With r2SCAN on HSE06 geometries, we obtain for a Mg(B) center in h-boron nitride [P63/mmc] (at the measured lattice, charge +1, spin 1, about C3v symmetry, nucleus: B with 3 N at 1.44 to 1.45 Å, 3.82 Å from the atom with the most spin, mean of 3 alike) (remark: in a test radical the isotropic part was over 25% off the all-electron value) an isotropic ¹¹B hyperfine coupling constant of -1.11 MHz and a ¹¹B anisotropic hyperfine constant b (A∥ = a + 2b) of 0.24 MHz.